Computed values

Compound  Space group  System  Functional  Remark  Result
Ga4AsPSb2  I-4  +1% uniaxial strain along [100]  r2SCAN meta-GGA  without LO-TO splitting  highest Γ-point phonon frequency 339 cm^-1
InMg<sub>7</sub>  Fm-3m, No. 225  -  HSE06 hybrid DFT  doubtful: it includes the strain energy of another functional's geometry  formation energy -0.03 eV atom⁻¹
SrBaO<sub>4</sub>  Amm2, No. 38  -  DFT (PBEsol)  -  cell volume per atom 18.8 Å3/atom
scheelite-type calcium tungsten oxide  -  +3% [001] uniaxial strain  WC  -  calculated minimum direct energy gap 4.279 eV
HgGaCl  P3m1  -  TM  -  hole conductivity effective mass (directional harmonic mean) 0.565 mₑ
Ni<sub>5</sub>SiAs  P4/mmm, No. 123  in the Ni<sub>5</sub>GaAs lattice  DFT-LDA  -  electronic density of states near the Fermi level (within about 0.2 eV) 0.608 states/eV per atom
Al<sub>4</sub>P<sub>2</sub>AsSb  Amm2, No. 38  ε<sub>biax</sub> = +1.5% in the (001) plane, all other strains zero  r2SCAN meta-GGA  -  ⟨d<sub>NN</sub>⟩ 2.454 Å; distance from arsenic to the closest atom in its first coordination shell 2.487 Å; distance from arsenic to the furthest atom in its first coordination sphere 2.513 Å
CdZn<sub>2</sub>O<sub>3</sub>  Immm, No. 71  -  DFT (PBEsol)  -  electronic density of states near the Fermi level (within about 0.2 eV) 0.105 states/eV per atom
In<sub>2</sub>Sr<sub>3</sub>O<sub>6</sub>  I4/mmm, No. 139  -  DFT (PBEsol)  -  frequency of the lowest Γ-point optical mode (negative values denote imaginary frequencies) -72.28 cm^-1; average high-frequency dielectric constant 4.390; n<sub>∞</sub> (orientational average) 2.095
AgGeP  R3m, No. 160  -  PET-OMat-S+D3(BJ) (machine-learned potential)  -  Hill shear modulus 21.01 GPa; Young's modulus E in the Hill approximation 56.63 GPa; elastic tensor component C<sub>11</sub> 97.58 GPa; elastic tensor component C<sub>12</sub> 19.80 GPa; elastic tensor component C<sub>13</sub> 31.57 GPa; elastic tensor component C<sub>33</sub> 253.4 GPa
In2Al2PAs3  R3m  -  DFT (PBEsol)  without LO-TO splitting  highest Γ-point phonon frequency 365 cm^-1
Zn<sub>3</sub>Mg<sub>2</sub>STe<sub>4</sub>  R3m, No. 160  -  r²SCAN+rVV10+SOC  -  formation energy -0.74 eV atom⁻¹